Computed values

According to PBEsol, U₂Co₃Si (P6₃/mmc) has a lattice constant a of 5.037 Å, a lattice constant c of 7.436 Å, a density of 13.84 g/cm³, a mean distance to the nearest neighbour of 2.461 Å, a shortest distance from Co to its first shell of neighbours of 2.362 Å and a longest distance from Co to its first shell of neighbours of 2.848 Å. Experimentally, U2Co3Si (P63/mmc) has a = 5.139, c = 7.585 Å (MgZn2 type).
At the HSE06 level, wurtzite MgTe (P6₃mc) (-4.5% uniaxial strain parallel to [11-20]) shows a lattice constant a of 4.586 Å, a lattice constant c of 7.513 Å, a density of 3.813 g/cm³, a mean distance to the nearest neighbour of 2.772 Å, a shortest distance from Te to its first shell of neighbours of 2.772 Å and a longest distance from Te to its first shell of neighbours of 2.795 Å. When unstrained MgTe (wurtzite, P63mc) is measured, a = 4.54, c = 7.39 Å (298 K) and the density is 3.86 g/cm³ (calculated density).
According to r²SCAN, Ge3SiC4 (Pm) has a lattice constant a of 4.661 Å, a lattice constant b of 2.887 Å, a lattice constant c of 7.242 Å, a density of 5.014 g/cm³, a mean distance to the nearest neighbour of 1.766 Å and a β of the conventional cell of 92.25 °.
According to r²SCAN, Pt (R-3m) ((0001) plane strained biaxially by -2%) has a lattice constant a of 2.693 Å, a lattice constant c of 21.63 Å, a density of 21.47 g/cm³, a mean distance to the nearest neighbour of 2.693 Å, a shortest distance from Pt to its first shell of neighbours of 2.693 Å and a longest distance from Pt to its first shell of neighbours of 2.873 Å. In the lab, unstrained Pt (phase not stated) shows a density of 21470 kg/m³ (150 K).